Calculated properties

| Compound | System | Method | Shortest distance from the molecule's H to the surface's Ru [Å] | Height of the precursor's Ru above the undisturbed layer's top heavy atom [Å] | Net Bader charge of the adsorbed molecule [e] |
|---|---|---|---|---|---|
| bare Ru(0001) surface | tricarbonyl(trimethylenemethane)ruthenium adsorbed on a full inhibitor layer of benzotriazole (bound by benzotriazole → C6H5N3*; 1.9 per nm²), supercell area of 1.57 nm² | r²SCAN+rVV10 | 2.43 | 1.7 | -0.06 |